Calculated properties

At the r2SCAN+rVV10 level, a Mo atom (in Cl4Mo; bonded to 4 Cl, and to 2 O of the surface) of reacted MoCl5 (split into Cl4Mo (on Mo and O) and Cl (on Mo)) on (110) surface of molybdenum with a 2×1 superstructure of oxygen in threefold hollows at half-monolayer coverage (adsorbed at a surface density of 0.89 × 10¹⁴ per cm²) (remark: other products may be lower) shows a minimum bond distance r_min(Mo–Cl) of 2.28 Å, a Mo-Cl bond length (max) of 2.63 Å, a closest Mo–O contact distance to the surface of 2.10 Å, a maximum bond length r_max(Mo–O_surf) of 2.14 Å and a height relative to the topmost heavy atom of the surface before adsorption of 1.7 Å.
According to r2SCAN+rVV10, a Mo atom (in Cl4Mo; bonded to 4 Cl, and to 3 O of the surface) of the adsorbed product of the step MoCl5 → MoCl4* + Cl* on bare α-Al2O3(0001) (coverage 0.73 per nm²) (remark: the product may have lower forms) has a minimum bond distance r_min(Mo–Cl) of 2.31 Å, a Mo-Cl bond length (max) of 2.63 Å, a closest Mo–O contact distance to the surface of 1.87 Å, a maximum bond length r_max(Mo–O_surf) of 2.19 Å and a height relative to the topmost heavy atom of the surface before adsorption of 1.4 Å.
According to r2SCAN+rVV10, a Mo atom (in Cl4Mo; bonded to 4 Cl, and to 2 W of the surface) of the adsorbed product of the step MoCl5 → MoCl4* + Cl* on pristine tungsten (110) substrate (adsorbed at a surface density of 0.88 × 10¹⁴ per cm²) (remark: the product may have lower forms) has a minimum bond distance r_min(Mo–Cl) of 2.44 Å, a Mo-Cl bond length (max) of 2.59 Å, a r(Mo_ads–W_surf) of 2.50 Å and a height relative to the topmost heavy atom of the surface before adsorption of 2.1 Å.